Computed values

At the PBEsol level, ZrTi$_{2}$N$_{3}$ (space group Immm) shows a volume of 10 Å³/atom.
According to r2SCAN+rVV10, a sheet of W2MoS3Se3 (space group Cm) (2 layers) (remark: doubtful) has an ionization energy of 5.6 eV.
At the r2SCAN level, a (010)-oriented TiO$_{2}$ surface (space group Pnma) (t$_{film}$ = 9.4 Å) shows an electron affinity of 4.3 eV. Experiment gives TiO2 (phase not stated) an electron affinity of 4.1 eV.
According to optB86b-vdW, a neutral vacant Sn site (VSn) in SnSi$_{2}$CGe$_{2}$ (space group P3m1) (supercell of 24 atoms) has a net spin moment of the cell of 0.001 μB and a largest spin moment on one atom of 0.000 μB.
At the SevenNet-0 (machine-learned potential) level, NaLiZn$_{3}$Te$_{4}$ (space group P$\bar{4}$3m) shows a bulk modulus of 31 GPa.
According to r2SCAN, a (001)-oriented CaAg surface (space group Cmcm) (t$_{film}$ = 18.3 Å) has a density of states within about 0.2 eV of the Fermi level of 0.549 states/eV per atom.
According to PET-OMAD-S (machine-learned potential), Pb5S4Se (space group Immm) has a lowest optical phonon at the zone centre (negative if imaginary) of 31.23 cm⁻¹.
According to LDA, a Te atom occupying a Se lattice site (TeSe) in sphalerite-type CdSe (1 out of 16) has a substitution energy of 0.4 eV.
At the PBE level, Nb$_{3}$Bi (space group Pm$\bar{3}$n) shows a density of states within about 0.4 eV of the Fermi level of 0.602 states/eV per atom, a shear modulus (Hill average) of 65.61 GPa, a Young's modulus (Hill average) of 172.9 GPa, an elastic constant C11 of 281.6 GPa, an elastic constant C12 of 96.27 GPa and an elastic constant C44 of 51.92 GPa.
At the LDA level, Hf2ZrTiO8 (space group I-42m) (remark: doubtful: it includes the strain energy of another functional's geometry) shows an energy of mixing from Hf3ZrO8 and ZrTi3O8 in the I-42m structure of -22.65 meV/atom.
At the PBEsol level, a neutral Al-on-Ti antisite defect (AlTi) in TiNbAl$_{6}$ (space group Cmmm) (supercell of 32 atoms) shows a density of states within about 0.4 eV of the Fermi level of 0.317 states/eV per atom.
According to PET-OMat-S (machine-learned potential), Hf$_{2}$Nb$_{3}$CN$_{4}$ (space group Cm) has a formation energy of -1.2 eV/atom.
According to BLYP+D3, a neutral vacant Ge site (VGe) in gamma-Mg$_{2}$GeO$_{4}$ (28-atom supercell, referenced to the pure elements) (remark: doubtful: it includes the strain energy of another functional's geometry) has a formation energy of 12.2 eV.
At the PW91 level, a (11$\bar{2}$0)-oriented BeZnO$_{2}$ surface (space group P3m1) (t$_{film}$ = 4.5 Å) shows an electron affinity of 3.4 eV.
At the PBEsol level, Sn$_{2}$Si$_{6}$Ge$_{3}$C$_{5}$ (space group Imm2) (remark: doubtful: it includes the strain energy of another functional's geometry) shows a formation energy of 0.6 eV/atom.
According to r2SCAN+rVV10, a 2D sheet of TiOBr (space group Pmmn) (1-layer-thick film) (remark: doubtful: it includes the strain energy of another functional's geometry) has a formation energy of -2.5 eV/atom.
At the LDA level, an Y atom occupying a Lu lattice site (YLu) in fluorite-type LuH$_{2}$ (space group Fm$\bar{3}$m) (1 out of 8) (remark: doubtful: it includes the strain energy of another functional's geometry) shows a substitution energy of -0.1 eV.
At the LDA (VWN) level, a Cl atom occupying an O lattice site (ClO) (next to 1 Ta and 2 W) in TaWO$_{4}$ (space group Cmmm) (doped with 25% chlorine) shows a density of states within about 0.4 eV of the Fermi level of 0.395 states/eV per atom.
At the HSE06@PBE level, ordered Ge$_{0.5}$Si$_{0.5}$O$_{2}$ (space group C2) shows a calculated band gap of 6.5 eV.
At the PBE level, a (10$\bar{1}$0)-oriented CoNi$_{2}$Si$_{6}$ surface (space group P$\bar{3}$m1) (t$_{film}$ = 9.9 Å) (remark: doubtful) shows a density of states within about 0.2 eV of the Fermi level of 0.304 states/eV per atom.
According to EAM (force field), CoNiCu (space group P3m1) has an elastic constant C44 of 60.00 GPa, a Poisson's ratio (Hill average) of 0.302, a longitudinal speed of sound in a polycrystal of 5.280 km/s, a transverse speed of sound in a polycrystal of 2.810 km/s and an elastic Debye temperature of 417.0 K.
According to PBE, the (10-10) surface of wurtzite MgTe (space group P63mc) (4.0 Å film) has an electron affinity of 3.0 eV.
At the r2SCAN level, the (010) surface of WMoGeSi3 (space group Amm2) (6.8 Å film) shows a work function of 4.3 eV.
At the PBE+D3(BJ) level, I substituting for Se (next to 3 Ga) in InGaSe2 (space group R3m) (under +2% of biaxial strain in the (0001) plane (on the ordered crystal's own axes), 1 in 14) shows a substitution energy of 0.9 eV.